Simulation summary

Task: estimate the GGA-PBEsol result for a (11-20)-oriented L11 CoPt surface in R-3m, rhombohedral (5.3 Å thin film).
Answer: average distance from each atom to its closest neighbor 2.470 Å, film thickness measured between the outermost atomic centers 3.946 Å and minimum distance between any two atoms 2.420 Å

Task: estimate the rev-vdW-DF2 result for a 2D sheet of Cl₆CoSn in R3, rhombohedral (layer count 1).
Answer: average distance from each atom to its closest neighbor 2.420 Å, vertical height h between the lowest and highest atoms 2.794 Å and a-axis length 6.200 Å

Task: estimate the GGA-PBEsol result for a (110) film of Ba2YNbO6 (about 9 Å thick, with Se for the outermost O).
Answer: average distance from each atom to its closest neighbor 2.256 Å, vertical height h between the lowest and highest atoms 10.08 Å and separation between a replacement atom and the closest atom in the rest of the thin film 2.554 Å

Q: What does PBE+D3(BJ) give for a 2D sheet of BiSSbTe₂ in R3m, rhombohedral (number of layers: 2)?
A: The average distance from each atom to its closest neighbor is 2.929 Å, the vertical height h between the lowest and highest atoms is 16.94 Å and the mean interlayer spacing ⟨d⟩ is 9.732 Å.

Q: What does GGA-PBEsol give for a (11-20)-oriented rhombohedral lanthanum aluminate surface in R-3c, rhombohedral (8.0 Å thin film)?
A: The average distance from each atom to its closest neighbor is 1.959 Å, the film thickness measured between the outermost atomic centers is 7.332 Å and the minimum distance between any two atoms is 1.818 Å.

Task: estimate the GGA-PBE result for a (110)-oriented chalcopyrite copper indium sulfide surface in I-42d, tetragonal (9.9 Å thin film).
Answer: average distance from each atom to its closest neighbor 2.327 Å, film thickness measured between the outermost atomic centers 8.295 Å and minimum distance between any two atoms 2.215 Å

Q: What does GGA-PBEsol give for a (001)-oriented rocksalt zinc oxide surface in Fm-3m, cubic (4.3 Å thin film)?
A: The average distance from each atom to its closest neighbor is 2.111 Å, the film thickness measured between the outermost atomic centers is 2.191 Å and the minimum distance between any two atoms is 2.111 Å.

Task: estimate the GGA-PBEsol result for a (100) slab of CoF₄Mn (~10 Å thick ({110} of the parent tetragonal lattice), outermost F replaced by Br).
Answer: average distance from each atom to its closest neighbor 2.093 Å, vertical height h between the lowest and highest atoms 10.67 Å and separation between a replacement atom and the closest atom in the rest of the thin film 2.505 Å

Task: estimate the GGA-PBE result for a 2D sheet of Ge₄H (Cl substituted for the outermost H atoms).
Answer: average distance from each atom to its closest neighbor 2.363 Å, vertical height h between the lowest and highest atoms 15.12 Å and separation between a replacement atom and the closest atom in the rest of the thin film 2.177 Å

Task: estimate the GGA-PBE result for the (110) surface of TiVSi4 in F222 (6.1 Å film).
Answer: average distance from each atom to its closest neighbor 2.443 Å, film thickness measured between the outermost atomic centers 5.379 Å and minimum distance between any two atoms 2.381 Å

Q: What does GGA-PBEsol give for a (11-20)-oriented BeP₂Si surface in R3m, rhombohedral (7.2 Å thin film)?
A: The average distance from each atom to its closest neighbor is 2.145 Å, the film thickness measured between the outermost atomic centers is 6.017 Å and the minimum distance between any two atoms is 2.080 Å.

Task: estimate the r²SCAN result for the (010) surface of orthorhombic MgSiN2 in Pna21 (16.2 Å film).
Answer: average distance from each atom to its closest neighbor 1.800 Å, film thickness measured between the outermost atomic centers 14.88 Å and minimum distance between any two atoms 1.634 Å